Computed values

formula	symmetry	theory	average volume per atom [Å³ per atom]
AlGa5N6	#187	DFT-LDA	12.8
TaCu2Al	#99	DFT (PBEsol)	13.7